Calculated properties

ordered TiNI0.5Br0.5 (Pmm2) was studied in r2SCAN+D4, where its exfoliation energy equals 12.9 meV Å⁻².
Within r2SCAN+D4, Hg2Br (C2/m) is found to have an exfoliation energy of 22.3 meV Å⁻².
α-stannous selenide was studied in vdW-DF-cx, where its exfoliation energy equals 37.2 meV Å⁻².